Computed values

- LiBaSb (P6_3/mmc, hexagonal): Boltzmann equation in r2SCAN ratio of the best direction's lattice thermal conductivity to the worst's at 300 K by the Boltzmann equation in r2SCAN 1.17, lattice thermal conductivity in its worst direction at 300 K by the Boltzmann equation in r2SCAN 3.15 W/(m K), mean width of the phonons, as a share of their frequency, in r2SCAN at 300 K 0.8 %, mean lattice thermal conductivity at 300 K by the Boltzmann equation in r2SCAN 3.50 W/(m K)
- Mg2ZnS3 (Cc, monoclinic): Boltzmann equation in r2SCAN ratio of the best direction's lattice thermal conductivity to the worst's at 300 K by the Boltzmann equation in r2SCAN 1.20, lattice thermal conductivity in its worst direction at 300 K by the Boltzmann equation in r2SCAN 11.64 W/(m K), mean width of the phonons, as a share of their frequency, in r2SCAN at 300 K 0.9 %, mean lattice thermal conductivity at 300 K by the Boltzmann equation in r2SCAN 12.82 W/(m K)
- Mg3In2Se6 (R3): Boltzmann equation in r2SCAN ratio of the best direction's lattice thermal conductivity to the worst's at 300 K by the Boltzmann equation in r2SCAN 1.16, lattice thermal conductivity in its worst direction at 300 K by the Boltzmann equation in r2SCAN 3.61 W/(m K), mean width of the phonons, as a share of their frequency, in r2SCAN at 300 K 1.3 %, mean lattice thermal conductivity at 300 K by the Boltzmann equation in r2SCAN 3.81 W/(m K)
- BeCdSi2Sb4 (I-4, tetragonal): Boltzmann equation in r2SCAN ratio of the best direction's lattice thermal conductivity to the worst's at 300 K by the Boltzmann equation in r2SCAN 1.29, lattice thermal conductivity in its worst direction at 300 K by the Boltzmann equation in r2SCAN 12.55 W/(m K), mean width of the phonons, as a share of their frequency, in r2SCAN at 300 K 0.5 %, mean lattice thermal conductivity at 300 K by the Boltzmann equation in r2SCAN 14.93 W/(m K)
- Cu2BS3 (Cmc2_1, orthorhombic): Boltzmann equation in r2SCAN (remark: without scattering by electrons; metallic, and in good metals electrons carry most of the heat; the lattice part leaves out scattering by electrons, so may be too high) ratio of the best direction's lattice thermal conductivity to the worst's at 300 K by the Boltzmann equation in r2SCAN 1.16, lattice thermal conductivity in its worst direction at 300 K by the Boltzmann equation in r2SCAN 5.95 W/(m K), mean lattice thermal conductivity at 300 K by the Boltzmann equation in r2SCAN 6.51 W/(m K)
- In2SnTe (I-42d, tetragonal): Boltzmann equation in r2SCAN (remark: without scattering by electrons) ratio of the best direction's lattice thermal conductivity to the worst's at 300 K by the Boltzmann equation in r2SCAN 1.07, lattice thermal conductivity in its worst direction at 300 K by the Boltzmann equation in r2SCAN 3.99 W/(m K), mean lattice thermal conductivity at 300 K by the Boltzmann equation in r2SCAN 4.18 W/(m K)
- BeHgSi2Sb4 (I-4, tetragonal): Boltzmann equation in r2SCAN ratio of the best direction's lattice thermal conductivity to the worst's at 300 K by the Boltzmann equation in r2SCAN 1.37, lattice thermal conductivity in its worst direction at 300 K by the Boltzmann equation in r2SCAN 5.90 W/(m K), mean width of the phonons, as a share of their frequency, in r2SCAN at 300 K 0.6 %, mean lattice thermal conductivity at 300 K by the Boltzmann equation in r2SCAN 7.35 W/(m K)
- ZnBeTe2 (P-4m2, tetragonal): Boltzmann equation in r2SCAN+rVV10 ratio of the best direction's lattice thermal conductivity to the worst's at 300 K by the Boltzmann equation in r2SCAN 1.20, lattice thermal conductivity in its worst direction at 300 K by the Boltzmann equation in r2SCAN 18.86 W/(m K), mean width of the phonons, as a share of their frequency, in r2SCAN with dispersion forces at 300 K 0.5 %, mean lattice thermal conductivity at 300 K by the Boltzmann equation in r2SCAN 21.38 W/(m K)
- MnZr2Se4 (C2/m): Boltzmann equation in r2SCAN (remark: without scattering by electrons or spins; metallic, and in good metals electrons carry most of the heat; the lattice part leaves out scattering by electrons, so may be too high) ratio of the best direction's lattice thermal conductivity to the worst's at 300 K by the Boltzmann equation in r2SCAN 1.59, lattice thermal conductivity in its worst direction at 300 K by the Boltzmann equation in r2SCAN 2.25 W/(m K), mean lattice thermal conductivity at 300 K by the Boltzmann equation in r2SCAN 2.76 W/(m K)
- Ho6NpO12 (R-3, rhombohedral): Boltzmann equation in r2SCAN (remark: without scattering by spins) ratio of the best direction's lattice thermal conductivity to the worst's at 300 K by the Boltzmann equation in r2SCAN 1.25, lattice thermal conductivity in its worst direction at 300 K by the Boltzmann equation in r2SCAN 4.45 W/(m K), mean lattice thermal conductivity at 300 K by the Boltzmann equation in r2SCAN 4.81 W/(m K), mean lattice thermal conductivity in r2SCAN at 300 K in grains of 50 nm 2.7 W/(m K)
- LaCrSe3 (Pnma): Boltzmann equation in r2SCAN (remark: without scattering by spins) ratio of the best direction's lattice thermal conductivity to the worst's at 300 K by the Boltzmann equation in r2SCAN 2.14, lattice thermal conductivity in its worst direction at 300 K by the Boltzmann equation in r2SCAN 2.23 W/(m K), mean lattice thermal conductivity at 300 K by the Boltzmann equation in r2SCAN 3.10 W/(m K)
- half-Heusler TiPdSn (F-43m, cubic): Boltzmann equation in r2SCAN ratio of the best direction's lattice thermal conductivity to the worst's at 300 K by the Boltzmann equation in r2SCAN 1.00, lattice thermal conductivity in its worst direction at 300 K by the Boltzmann equation in r2SCAN 14.55 W/(m K), mean width of the phonons, as a share of their frequency, in r2SCAN at 300 K 0.6 %, mean lattice thermal conductivity at 300 K by the Boltzmann equation in r2SCAN 14.55 W/(m K)
- TiSn9O20 (C2/m, monoclinic): Boltzmann equation in r2SCAN ratio of the best direction's lattice thermal conductivity to the worst's at 300 K by the Boltzmann equation in r2SCAN 1.40, lattice thermal conductivity in its worst direction at 300 K by the Boltzmann equation in r2SCAN 20.03 W/(m K), mean width of the phonons, as a share of their frequency, at 300 K by the Boltzmann equation in r2SCAN 1.00 %, mean lattice thermal conductivity at 300 K by the Boltzmann equation in r2SCAN 23.84 W/(m K)
- Sm2TlTe (Cmcm): Boltzmann equation in r2SCAN (remark: without scattering by electrons; metallic, and in good metals electrons carry most of the heat; the lattice part leaves out scattering by electrons, so may be too high) ratio of the best direction's lattice thermal conductivity to the worst's at 300 K by the Boltzmann equation in r2SCAN 2.24, lattice thermal conductivity in r2SCAN at 300 K in the worst direction 3.34 W/(m K), mean lattice thermal conductivity at 300 K by the Boltzmann equation in r2SCAN 5.99 W/(m K)
- Cs2TcF6 (P-3m1, trigonal): Boltzmann equation in r2SCAN (remark: without scattering by spins) ratio of the best direction's lattice thermal conductivity to the worst's at 300 K by the Boltzmann equation in r2SCAN 1.40, lattice thermal conductivity in its worst direction at 300 K by the Boltzmann equation in r2SCAN 0.81 W/(m K), mean lattice thermal conductivity at 300 K by the Boltzmann equation in r2SCAN 1.02 W/(m K)
- La4AgTe3 (P2/c, monoclinic): Boltzmann equation in r2SCAN+rVV10 (remark: without scattering by electrons; metallic, and in good metals electrons carry most of the heat; the lattice part leaves out scattering by electrons, so may be too high) ratio of the best direction's lattice thermal conductivity to the worst's at 300 K by the Boltzmann equation in r2SCAN 1.12, lattice thermal conductivity in its worst direction at 300 K by the Boltzmann equation in r2SCAN 8.55 W/(m K), mean lattice thermal conductivity at 300 K by the Boltzmann equation in r2SCAN 8.92 W/(m K)